Compound & Space group & Case & Theory & Remark & Result \\
\hline
C9H11ClN2O & P-1, #2 & at a pressure of 0.5 GPa & HISS & doubtful & mh* (harmonic average over directions) 1.641 mₑ \\
Hf4B3C & Pm-3m & - & PBEsol & doubtful: two programs disagree under PBEsol & imaginary part of the refractive index at 589 nm 2.820 \\
Al5HfN6 & C2/m & - & PET-OMat-S (machine-learned potential) & - & softest optical mode frequency at q = 0 (negative if unstable) 172.6 1/cm \\
LaPt3B & P4mm, #99 & - & HSE06 & - & electronic density of states near the Fermi level (within about 0.2 eV) 0.096 states/eV per atom; shear modulus (VRH average) 64.97 GPa; E_Hill 173.7 GPa; elastic constant C11 251.4 GPa; elastic constant C12 152.3 GPa; elastic constant C13 132.1 GPa \\
NbV5 & Cmmm, #65 & - & r2SCAN & - & maximum first-shell bond length around niobium 3.097 Å \\
Mn5In & Cmmm & -1% uniaxial strain along [010] & PBEsol & - & average volume per atom 12.3 Å3/atom \\
KCoSe2 & C2/c & - & PBEsol & not the ground state & net magnetization 0.00 Bohr magnetons per atom \\
KIrS2 & R-3m, #166 & - & HSE06 & - & calculated E_gap 2.32 eV \\